{"formula": "Rh3Ga", "sg": "Pm-3m", "case": "(111) surface, 10.9 Å film", "xc": "DFT (r2SCAN)", "workfunction [eV]": 4.9}
{"formula": "Sc₅Ru₄Pt", "sg": "P4/mmm", "xc": "DFT (PBEsol)", "elastic tensor component C33 [GPa]": 257.8, "elastic tensor component C44 [GPa]": 52.84, "polycrystalline Poisson's ratio ν (Hill average)": 0.325, "longitudinal sound velocity v_l (polycrystalline) [km s⁻¹]": 5.309, "v_t (polycrystal) [km s⁻¹]": 2.704, "Debye temperature from elastic constants [K]": 357.2}
{"formula": "PtAu3", "sg": "Pmmm", "case": "(110) surface, 7.0 Å film", "xc": "r²SCAN+SOC", "E_surf [J/m²]": 1.1}
{"formula": "HfNb₇C₆Si₂", "sg": "P3m1", "xc": "SevenNet-l3i5 (machine-learned potential)", "elastic tensor component C44 [GPa]": 132.3, "polycrystalline Poisson's ratio ν (Hill average)": 0.279}
{"formula": "La5P4Sb", "sg": "C2/m", "case": "neutral La vacancy (next to 6 P), 30-atom cell, from the pure elements", "xc": "hybrid DFT (HSE06)", "remark": "doubtful: it includes the strain energy of another functional's geometry", "defect formation enthalpy ΔH_f [eV]": 8.0}
{"formula": "Ag₃Au₃O₄", "sg": "R3̄m", "xc": "MACE-MPA-0 (machine-learned potential)", "G_Hill [GPa]": 11.80, "aggregate Young's modulus Y (VRH) [GPa]": 32.57, "elastic tensor component C11 [GPa]": 75.53, "elastic tensor component C12 [GPa]": 48.59, "elastic tensor component C13 [GPa]": 27.72, "elastic tensor component C33 [GPa]": 58.96}
{"formula": "Y₂RuCo", "sg": "P4/mmm", "xc": "DFT (r2SCAN)", "a-axis length [angstrom]": 4.755, "cell parameter along the c axis [angstrom]": 3.368}
{"formula": "CaMg₂S₃(010)", "sg": "Immm", "case": "10.8 Å thick", "xc": "DFT (LDA)", "calculated smallest direct gap [eV]": 2.980}
{"formula": "Hf₃Ge", "sg": "P1", "case": "neutral missing Hf atom (next to 4 Ge), 32 atoms per supercell", "xc": "r²SCAN-L", "DOS near E_F (about ±0.4 eV) [states/eV per atom]": 0.893}
{"formula": "SrAu2Al2", "sg": "P4/nmm", "xc": "N12", "remark": "doubtful: it includes the strain energy of another functional's geometry", "formation energy per atom [eV atom⁻¹]": -0.5}
{"formula": "NaCu₃ZrSe₂S₂", "sg": "Cmm2", "xc": "hybrid DFT (HSE06)", "calculated electronic band gap [eV]": 2.5}
{"formula": "MoPt₃", "sg": "P6₃/mmc", "xc": "DFT (PBEsol)", "formation energy per atom [eV atom⁻¹]": -0.3}
{"formula": "Ca₄AuBi₃", "sg": "P4/mmm", "case": "Ag atom occupying an Au lattice site, 1 out of 4", "xc": "DFT (r2SCAN)", "ΔE_sub [eV]": 1.0}
{"formula": "Pb₅SnSSe₅", "sg": "P1", "case": "Sb atom occupying a Pb lattice site (site 4 of 5), 1 out of 15", "xc": "DFT (PBEsol)", "remark": "doubtful", "ΔE_sub [eV]": 0.9}
{"formula": "In₅Ga₂AsSb₆", "sg": "P1", "case": "neutral In-on-Ga antisite defect (next to 2 As and 2 Sb), 28 atoms per supercell", "xc": "hybrid DFT (HSE06)", "calculated max. energy gap near E_F [eV]": 0.235, "calculated energy separation between the highest filled and lowest empty states [eV]": 0.235}
{"formula": "Ba2MgF6", "sg": "P-3m1", "case": "O substituting for F, 1 in 18", "xc": "hybrid DFT (HSE06)", "a-axis length [angstrom]": 5.789, "cell parameter along the c axis [angstrom]": 4.519, "average distance from the dopant site to its nearest neighbor [angstrom]": 2.068, "relative change in volume per atom [%]": 0.651}